DFT results

Pt₃LiB in P6̄2m, r2SCAN-optimized geometry | r2SCAN | ρ₀λ product along a (constant mean free path approximation): 27.0 ×10⁻¹⁶ Ω m² | resistivity–mean free path product for transport along c, constant-λ approximation: 6.37 ×10⁻¹⁶ Ω m² | ρ·λ (constant-MFP model, with ρ taken as 3/Tr σ): 13.0 ×10⁻¹⁶ Ω m²
L10 HgPt, r2SCAN-optimized geometry | PBEsol | ρ₀λ product along a (constant mean free path approximation): 15.0 ×10⁻¹⁶ Ω m² | resistivity–mean free path product for transport along c, constant-λ approximation: 8.68 ×10⁻¹⁶ Ω m² | ρ·λ (constant-MFP model, with ρ taken as 3/Tr σ): 12.1 ×10⁻¹⁶ Ω m²
GaCuZr in P6₃/mmc | LAK (remark: not checked against measurements; the lattice has imaginary phonons at 295 K in one or more functionals) | ρ₀λ product along a (constant mean free path approximation): 11.9 ×10⁻¹⁶ Ω m² | resistivity–mean free path product for transport along c, constant-λ approximation: 8.99 ×10⁻¹⁶ Ω m² | ρλ averaged over directions at constant λ: 10.8 ×10⁻¹⁶ Ω m²
ZnCdPt₂ in P4/mmm | TASK (remark: not checked against measurements) | ρ₀λ product along a (constant mean free path approximation): 12.8 ×10⁻¹⁶ Ω m² | resistivity–mean free path product for transport along c, constant-λ approximation: 9.88 ×10⁻¹⁶ Ω m² | ρλ averaged over directions at constant λ: 11.7 ×10⁻¹⁶ Ω m²
Cu₄RbSe₃ in P4/mmm, r2SCAN-optimized geometry | PBEsol | ρ₀λ product along a (constant mean free path approximation): 24.1 ×10⁻¹⁶ Ω m² | resistivity–mean free path product for transport along c, constant-λ approximation: 150 ×10⁻¹⁶ Ω m² | ρ·λ (constant-MFP model, with ρ taken as 3/Tr σ): 33.4 ×10⁻¹⁶ Ω m²
TlPdY in P6̄2m, r2SCAN-optimized geometry | r2SCAN + SOC | ρ₀λ product along a (constant mean free path approximation): 35.2 ×10⁻¹⁶ Ω m² | resistivity–mean free path product for transport along c, constant-λ approximation: 11.4 ×10⁻¹⁶ Ω m² | ρ·λ (constant-MFP model, with ρ taken as 3/Tr σ): 20.8 ×10⁻¹⁶ Ω m²
scandium digermanide in Cmcm | r2SCAN + SOC (remark: not checked against measurements) | ρ₀λ product along a (constant mean free path approximation): 13.0 ×10⁻¹⁶ Ω m² | b-axis ρ₀λ figure of merit in the constant-mean-free-path approximation: 19.4 ×10⁻¹⁶ Ω m² | resistivity–mean free path product for transport along c, constant-λ approximation: 9.61 ×10⁻¹⁶ Ω m² | ρλ averaged over directions at constant λ: 12.9 ×10⁻¹⁶ Ω m²
cubic zirconium carbide, r2SCAN-optimized geometry | HSE06 | product of bulk resistivity and electron mean free path, ρ₀λ, for constant mean free path: 32.4 ×10⁻¹⁶ Ω m²
CdPt in P4/mmm | LAK (remark: not checked against measurements) | ρ₀λ product along a (constant mean free path approximation): 12.5 ×10⁻¹⁶ Ω m² | resistivity–mean free path product for transport along c, constant-λ approximation: 9.49 ×10⁻¹⁶ Ω m² | ρλ averaged over directions at constant λ: 11.3 ×10⁻¹⁶ Ω m²
In₂NiY in Cmcm, r²SCAN geometry, a < c < b setting | HSE06 | ρ₀λ product along a (constant mean free path approximation): 14.6 ×10⁻¹⁶ Ω m² | b-axis ρ₀λ figure of merit in the constant-mean-free-path approximation: 21.4 ×10⁻¹⁶ Ω m² | resistivity–mean free path product for transport along c, constant-λ approximation: 23.4 ×10⁻¹⁶ Ω m² | ρ·λ (constant-MFP model, with ρ taken as 3/Tr σ): 19.0 ×10⁻¹⁶ Ω m²
BaMg2Pb2 in P4/nmm, r2SCAN structure | r2SCAN + SOC | ρ₀λ product along a (constant mean free path approximation): 24.7 ×10⁻¹⁶ Ω m² | resistivity–mean free path product for transport along c, constant-λ approximation: 451 ×10⁻¹⁶ Ω m² | ρ·λ (constant-MFP model, with ρ taken as 3/Tr σ): 36.1 ×10⁻¹⁶ Ω m²
Rh4Pb5 in Fmmm, r2SCAN structure, axes a < b < c | r2SCAN | ρ₀λ product along a (constant mean free path approximation): 34.4 ×10⁻¹⁶ Ω m² | b-axis ρ₀λ figure of merit in the constant-mean-free-path approximation: 35.3 ×10⁻¹⁶ Ω m² | resistivity–mean free path product for transport along c, constant-λ approximation: 18.3 ×10⁻¹⁶ Ω m² | ρ·λ (constant-MFP model, with ρ taken as 3/Tr σ): 26.8 ×10⁻¹⁶ Ω m²
AlZr₅Sb₃ in P6₃/mcm, r2SCAN-optimized geometry | PBEsol | ρ₀λ product along a (constant mean free path approximation): 30.6 ×10⁻¹⁶ Ω m² | resistivity–mean free path product for transport along c, constant-λ approximation: 25.6 ×10⁻¹⁶ Ω m² | ρ·λ (constant-MFP model, with ρ taken as 3/Tr σ): 28.7 ×10⁻¹⁶ Ω m²
Ga₇Pt₃ in Im3̄m, r2SCAN-optimized geometry | r2SCAN | product of bulk resistivity and electron mean free path, ρ₀λ, for constant mean free path: 17.5 ×10⁻¹⁶ Ω m²
Li₂Sb in P6̄2c, r2SCAN-optimized geometry | r2SCAN | ρ₀λ product along a (constant mean free path approximation): 333 ×10⁻¹⁶ Ω m² | resistivity–mean free path product for transport along c, constant-λ approximation: 21.4 ×10⁻¹⁶ Ω m² | ρ·λ (constant-MFP model, with ρ taken as 3/Tr σ): 56.9 ×10⁻¹⁶ Ω m²
barium monogermanide in Cmcm, structure optimized with r2SCAN, axes chosen so that b > a > c | r2SCAN + SOC | ρ₀λ product along a (constant mean free path approximation): 74.6 ×10⁻¹⁶ Ω m² | b-axis ρ₀λ figure of merit in the constant-mean-free-path approximation: 233 ×10⁻¹⁶ Ω m² | resistivity–mean free path product for transport along c, constant-λ approximation: 43.2 ×10⁻¹⁶ Ω m² | ρ·λ (constant-MFP model, with ρ taken as 3/Tr σ): 73.5 ×10⁻¹⁶ Ω m²